Calculated properties

B3LYP-D4/C-PCM with 12 explicit outer waters run on [Hf(C3H2O4)(OH)4]2- in aqueous media, octahedral, singlet, ligand bound by 2 carboxyl O; ligand, in any protonation state: malonate finished: mean bond length from Hf to the ligand's carboxyl O = 2.175 Å, mean bond length from Hf to hydroxide = 2.080 Å, number of hydrogen bonds donated to the outer waters = 2, number of hydrogen bonds accepted from the outer waters = 10
B3LYP-D4/C-PCM with 12 explicit outer waters run on [Hf(C2H3O2)(OH)(H2O)4]²⁺ in aqueous solution, pentagonal bipyramidal, singlet, ligand bound by 2 carboxyl O; ligand, in any protonation state: acetate finished: mean bond length from Hf to the ligand's carboxyl O = 2.260 Å, mean bond length from Hf to hydroxide = 1.943 Å, mean bond length from Hf to water = 2.207 Å, number of hydrogen bonds donated to the outer waters = 9, number of hydrogen bonds accepted from the outer waters = 2
B3LYP-D4/C-PCM with 12 explicit outer waters run on aqueous [Hf(C2H3O2)2(OH)2(H2O)2], pentagonal bipyramidal, singlet, ligand bound by 3 carboxyl O; ligand, in any protonation state: acetate finished: mean bond length from Hf to the ligand's carboxyl O = 2.258 Å, mean bond length from Hf to hydroxide = 2.039 Å, mean bond length from Hf to water = 2.224 Å, number of hydrogen bonds donated to the outer waters = 5, number of hydrogen bonds accepted from the outer waters = 6